Calculated properties

Task: estimate the BLYP result for AlCu4Ti5 (P4/mmm, No. 123) (remark: doubtful: it includes the strain energy of another functional's geometry).
Answer: formation energy -0.12 eV/atom

Q: What does PET-MAD-S 1.6 (machine-learned potential) give for PbCaTe2 (P4/mmm, No. 123)?
A: The elastic stiffness coefficient c44 is 14.17 GPa, the ν_VRH is 0.261, the longitudinal sound velocity v_l (polycrystalline) is 3.398 km/s, the shear sound speed (polycrystalline) is 1.933 km/s and the Debye temperature Θ_D from the average sound velocity is 197.9 K.

Q: What does HSE06 hybrid DFT give for 4H-zinc monosulfide (P6_3mc, No. 186) (-0.5% (11-20) biaxial strain) (remark: doubtful: the reference from which the result counts may be unsound)?
A: The relative change in the (11-20) interplanar spacing is 0.687 %.

Task: estimate the DFT (PBEsol) result for IrCr5 (P4/mmm, No. 123).
Answer: formation energy 0.02 eV/atom

Task: estimate the optPBE-vdW result for Pt2Fe5Mn (I4/mmm, No. 139).
Answer: density of electronic states g(E) within roughly 0.2 eV on either side of the Fermi level 1.222 states/eV per atom, spin polarization near E_F -29.69 % and maximum atom-resolved spin moment 2.911 Bohr magnetons

Task: estimate the DFT (PBEsol) result for Al3Se2 (R-3m, No. 166).
Answer: density of electronic states g(E) within roughly 0.2 eV on either side of the Fermi level 0.328 states/eV per atom, polycrystalline shear modulus in the Voigt-Reuss-Hill approximation 29.10 GPa, modulus of elasticity (Hill average) 75.62 GPa, elastic stiffness coefficient c11 90.29 GPa, elastic stiffness coefficient c12 29.13 GPa and elastic stiffness coefficient c13 55.75 GPa

Q: What does DFT (PBEsol) give for CaN6 (Fddd) (-2.4% biaxial strain in the (100) plane)?
A: The volume is 12.6 Å^3/atom.

Task: estimate the MACE-MPA-0 (machine-learned potential) result for plutonium antimonide (PuSb) (P6_3/mmc, No. 194).
Answer: Debye temperature Θ_D from the average sound velocity 156.5 K

Task: estimate the optB88-vdW result for AuNb (P4/mmm, No. 123) (-1% (001) biaxial strain).
Answer: density of electronic states g(E) within roughly 0.2 eV on either side of the Fermi level 0.910 states/eV per atom, average v_F 5.259 10⁵ m/s and mean biaxial stress (tension positive) -1.426 GPa

Q: What does MACE-MPA-0 (machine-learned potential) give for NiPdCo2Fe4 (P4mm, No. 99) ([110] axis strained uniaxially by +1%) (remark: doubtful: it relaxed to a cell whose proportions differ from the given one's by over 8%)?
A: The elastic strain energy is 0.392 meV atom⁻¹ and the uniaxial stress σ (positive in tension) is 1.054 GPa.

Q: What does DFT (PBEsol) give for InAuAgBa2 (Imm2, No. 44) ([010] axis strained uniaxially by -1.2%)?
A: The density of electronic states g(E) within roughly 0.2 eV on either side of the Fermi level is 0.657 states/eV per atom, the elastic strain energy is 0.556 meV atom⁻¹ and the uniaxial stress σ (positive in tension) is -0.458 GPa.

Task: estimate the GLLB-SC result for Rb4Te3Se (Pm) (-3% biaxial strain in the (001) plane).
Answer: hole effective mass (harmonic mean over directions) 0.760 mₑ

Task: estimate the DFT (PBEsol) result for a two-dimensional crystal of zinc(II) bromide (ZnBr2).
Answer: average nearest-neighbor distance ⟨d_NN⟩ 2.599 Å, separation of the outermost nuclei along the surface normal 2.948 Å, length of lattice vector a 3.708 Å and avg. NN distance at the Br site (3 neighbors) 2.599 Å

Q: What does r2SCAN+rVV10 give for SnPtSe3 (C2/m, No. 12)?
A: The hole effective mass (harmonic mean over directions) is 0.897 mₑ.

Q: What does PET-OMAD-S (machine-learned potential) give for HgPb3S4 (P-43m, No. 215)?
A: The formation energy is -0.27 eV/atom.

Q: What does HSE06+D3(BJ) give for laitakarite (Bi4Se3) ([0001] axis strained uniaxially by -2.4%)?
A: The theoretical energy band gap is 0.00 eV.